Br-adsorbed Au(100) (θ = 11.9 Br/nm², initially adsorbate-free surface), A = 1.34 nm² per surface cell by r2SCAN+rVV10 (remark: a rebuilt layer, which a real surface needn't reach; from a provisional projection) → average ICOHP of the intact Au–Au back bonds before surface modification, for a lifted surface Au that binds 2 added Br -0.83 eV, avg. ICOHP, intact back bonds to Au (modified surface, lifted surface Au bonded to 2 added Br) -0.53 eV